Simulation summary

When SO2 adsorbed on bare NiAl(110) (coverage 1.08 per nm², intact) is calculated with vdW-DF2, the min. d(O–Al), adsorbate O to surface Al is 1.84 Å.

We ran rev-vdW-DF2 on Al(CH3CH(CH2)CH3)2(acac) adsorbed on Al-terminated θ-CuAl2(001) (acac: acetylacetonate) and found that its minimum bond length from adsorbed-species oxygen to surface aluminum is 1.89 Å, its minimum bond length from adsorbed-species carbon to surface aluminum is 2.15 Å, its longest aluminum-carbon bond length in the adsorbate is 2.00 Å, its largest C-C bond length inside the adsorbate is 1.55 Å, its longest aluminum-oxygen bond length in the adsorbate is 1.92 Å and its longest carbon-oxygen bond length in the adsorbate is 1.50 Å.

We ran r2SCAN+rVV10 on O₂ on amorphous Al₂O₃ bearing 7.2 nm⁻² F (coverage 0.90 per nm², intact) (remark: one small patch, and a learned potential made the glass; the surface is metastable, as it has a lower form) and found that its min. d(O–Al), adsorbate O to surface Al is 2.35 Å and its largest change in O-O bond length on adsorption is 0.000 Å.

When atomic O adsorbed on Al-terminated RuAl(100) precovered with 16.7 O per nm² (1.07 nm² cell) is calculated with rev-vdW-DF2 (remark: the surface itself rearranges; the layer rearranges into a lower form than its reference; the layer has a lower arrangement that the search missed), the minimum bond length from adsorbed-species oxygen to surface aluminum is 1.72 Å.

When OSiO/Al₃Ti(110) (Al-terminated) is calculated with rev-vdW-DF2 (remark: the surface itself rearranges), the minimum bond length from adsorbed-species oxygen to surface aluminum is 1.88 Å, the minimum bond length from adsorbed-species silicon to surface titanium is 2.41 Å, the minimum bond length from adsorbed-species silicon to surface aluminum is 2.57 Å and the longest oxygen-silicon bond length in the adsorbate is 1.79 Å.

We ran rev-vdW-DF2 on surface-bound O atom on Al-terminated Al₃Ta(110) and found that its minimum bond length from adsorbed-species oxygen to surface aluminum is 1.79 Å and its minimum bond length from adsorbed-species oxygen to surface tantalum is 2.32 Å.

We ran vdW-DF2 on EtOH adsorbed on bare Al(111) (coverage 0.91 per nm², intact) and found that its min. d(O–Al), adsorbate O to surface Al is 2.14 Å.